Computed values

According to optB88-vdW//rev-vdW-DF2, SiH3F* dissociation to SiH2F* + H* at the (111) surface of molybdenum (remark: not checked against measurements) has a ΔE of reaction with adsorbates at infinite separation of -1.43 eV.
According to optB88-vdW//rev-vdW-DF2, the reaction Ir(cod)(Cp)* → Ir(cyclo[CCH2CH2CHCHCH2CH2CH])(Cp)* + H* on Ir(111) (cod: 1,5-cyclooctadiene) (remark: this method puts whole depositions too far uphill) has a ΔE of reaction with adsorbates at infinite separation of -2.50 eV.
According to HSE06-D3(BJ)//r²SCAN+rVV10, the etch step (*O)2SnF2 + HF(g) + H2O(g) → (*O)SnF3···*OH + H2O(g) (HF adding across the Sn-O back bond, with H2O as the proton's relay; once the site has reacted with 1 HF; Sn in place of the reacting Si atom; the site also has a dative bond to *OH) on α-cristobalite SiO2(101) slab terminated by 4.9 single Si–OH groups per nm² of surface (1.63 nm² supercell) (remark: not checked against measurements; the product is barely a minimum) has an E(adsorbed products) − E(separated reactants) of -1.15 eV and a desorption energy E_des of the volatile product of 0.45 eV.
According to ωB97M-V//r²SCAN+rVV10, the reaction [C5H7O2]* + HfCp2Cl2 → Cl* + [C5H7O2]Hf(C5H5)2Cl (HfCp2Cl2 = dichlorobis(cyclopentadienyl)hafnium) at a full inhibitor layer of acetylacetone (enol) (bound by Hacac + NH2* → C5H7O2* + NH3; 3.4 per nm²), less one molecule per cell, on amorphous Si3N4 film surface with NH2 and NH site densities of 4.3 and 4.3 nm⁻², respectively (1.16 nm² surface unit cell) (remark: not checked against measurements; a spectator ligand has slipped on or left its metal; its edge-sharing tetrahedra may be unusually reactive; one patch of a glass that a learned potential made; the slab has a lower form) has a reaction energy from the separated reactants to the adsorbed products of -0.29 eV.
According to HSE06-D3(BJ)//r²SCAN+rVV10, the reaction GeH2(g) → GeH2* (addition to dangling bonds; the Ge atom bridges the two sites) at two neighbouring rebonded atoms at a step's foot (bare Si and bare Si) on clean stepped Si(001)-2×1 with rebonded SB steps (surface cell area 4.73 nm²) (remark: not checked against measurements; a structure isn't fully relaxed; the steps were kept buckled, though a level form with spins is lower in some methods) has a reaction energy from separated reactants to product of -3.43 eV.
According to r²SCAN+rVV10//rev-vdW-DF2, CH3C(CH)(O)C(CH)CH2* → CH3C(O)C(CH)CH2* + CH* on Ru(10-11) (remark: not checked against measurements) has a ΔE of reaction with adsorbates at infinite separation of -1.63 eV.
According to optB88-vdW//r²SCAN+rVV10, the reaction [C4H4N]* + Ru(tmm)(CO)3 → [C4H4N]Ru(tmm)(CO)2* + CO (Ru(tmm)(CO)3 = tricarbonyl(trimethylenemethane)ruthenium) at a full inhibitor layer of pyrrole (bound by pyrrole → C4H4N* + ½ H2; 3.9 per nm²), less one molecule per cell, on clean (100)-oriented TiN surface (1.78 nm² surface unit cell) (remark: not checked against measurements) has a reaction energy from the separated reactants to the adsorbed products of 0.28 eV and a ΔE, separated reactants → separated products of -0.07 eV.
At the r²SCAN+rVV10//rev-vdW-DF2 level, the formation of C* and O* from CO* on Rh(111) already covered by 9.9 CO per nm² (1.01 nm² surface supercell) (remark: not checked against measurements; the slab's lower magnetic state isn't used) shows a ΔE of reaction with adsorbates at infinite separation of 1.56 eV.
At the r²SCAN+rVV10//rev-vdW-DF2 level, the reaction Co(acac)2* → Co(CH3C(O)CHC(CH2)O)(acac)* + H* on Al/Co-terminated CoAl(110) (acac: acetylacetonate) (remark: this method puts whole depositions too far uphill; the program warned about an electronic state; may be bound too weakly, as this method favours another spin; the slab's lower magnetic state isn't used) shows a ΔE of reaction with adsorbates at infinite separation of -0.69 eV.
According to r²SCAN+rVV10//rev-vdW-DF2, the process MoO2(NH3)Br(a) → MoO2(HBr)(NH2)(a) on a β-Mo2N(001) slab terminated by Mo/N (remark: this method puts whole depositions too far uphill) has a ΔE of reaction with adsorbates at infinite separation of 1.55 eV.
According to rev-vdW-DF2//r²SCAN+rVV10, the reaction [C5H13O2Si]* + Ru(tmm)(CO)3 → [C5H13O2Si]Ru(tmm)(CO)2* + CO (Ru(tmm)(CO)3 = tricarbonyl(trimethylenemethane)ruthenium) at a full inhibitor layer of trimethoxy(propyl)silane (bound by Si(nPr)(OMe)3 → SiC5H13O2* + CH2O* + ½ H2; 2.0 per nm²) on bare W(110) surface (1.48 nm² surface unit cell) (remark: not checked against measurements) has a reaction energy from the separated reactants to the adsorbed products of 1.15 eV.
At the rev-vdW-DF2 on r²SCAN+rVV10 geometries level, the reaction Si-N + HF → Si-F + H-N of one molecule with one Si-N bond in amorphous Si4O5N2 (at one 1.71 Å bond picked as typical, with the attacked Si bonded to 1 O and 3 N, and the leaving N to 3 Si at angles of 113° and 119° to the bond) (remark: the same calculation in r2SCAN+rVV10 missed its lab check on reaction energies; a learned potential made the glass; the attacked bond doesn't fully break) shows a reaction energy relative to the gas-phase molecule and the pristine glass (negative = exothermic) of 0.39 eV.
According to optB88-vdW//rev-vdW-DF2, the reaction Ir(cyclo[CCHCHCHCH])* → Ir* + cyclo[CCHCHCHCH]* on Si-terminated IrSi(011) (axes b < a < c) (remark: this method puts whole depositions too far uphill) has a ΔE of reaction with adsorbates at infinite separation of 1.08 eV.
According to rev-vdW-DF2//r²SCAN+rVV10, the reaction Mo(NtBu)2(NMe2)2 → Mo(NtBu)2(NMe2)* + NMe2* (Mo(NtBu)2(NMe2)2 = bis(tert-butylimido)bis(dimethylamido)molybdenum) on non-crystalline TiO2 with 4.1 surface OH groups per square nanometer (1.46 nm² surface unit cell) (remark: not checked against measurements; one patch of a glass that a learned potential made) has a reaction energy from the separated reactants to the adsorbed products of -1.15 eV.
At the optB88-vdW//rev-vdW-DF2 level, Ta(NH2)Cl2* → TaCl2* + NH2* on TaN(10-11) (ε phase, N-term.) (remark: this method puts whole depositions too far uphill) shows a ΔE of reaction with adsorbates at infinite separation of -0.33 eV.
At the r²SCAN+rVV10//rev-vdW-DF2 level, the reaction of adsorbed H2 with adsorbed I to give adsorbed HI and adsorbed H on the Si-terminated (10-12) surface of TaSi2 (remark: not checked against measurements; the surface itself rearranges) shows a ΔE of reaction with adsorbates at infinite separation of 0.98 eV.
At the optB88-vdW//r²SCAN+rVV10 level, the reaction O-H* + RuO4 → O* and (RuO4·H)* on disordered RuO2 layer on Ru(0001), with 3.8 OH per nm² (a model of ruthenium's native oxide) (1.57 nm² cell) (remark: not checked against measurements; its electronic state is in doubt; one patch of a glass that a learned potential made; other bonds change too) shows a reaction energy from the separated reactants to the adsorbed products of -1.02 eV.
At the rev-vdW-DF2 level, the reaction SiCH3* → CH3* + Si* on Si-terminated hexagonal MoSi2(10-11) (remark: not checked against measurements) shows a ΔE of reaction with adsorbates at infinite separation of 0.12 eV.
According to r²SCAN+rVV10//rev-vdW-DF2, CH3C(CH2)CH3 ligand detachment from Sc(CH3C(CH2)CH3)I2* to give ScI2* and CH3C(CH2)CH3* on the Al/Sc termination of Al3Sc(111) (remark: this method puts whole depositions too far uphill) has a ΔE of reaction with adsorbates at infinite separation of 0.48 eV.
According to optB88-vdW//rev-vdW-DF2, *CH2CH → *CH2 + *CH on the Si-terminated (111) facet of NiSi2 (remark: not checked against measurements) has a ΔE of reaction with adsorbates at infinite separation of 1.00 eV.